First-principles data

1. uncovered (0001) face of ruthenium, surface Ru atom (bonded to 9 Ru, and to Ru of the adsorbate; level with the adsorbate-free surface's top heavy atom; one of 2 alike) beside reacted RuCp2 (split into C10H9Ru (on Ru) and H (on Ru)), at a coverage of 0.99/nm²: r²SCAN on r²SCAN+rVV10 geometries (remark: other products may be lower) net Bader charge of the ruthenium atom in the ground state 0.02 e, Bader atomic charge q(Ru) in the core-hole final state, hole charge counted -0.27 e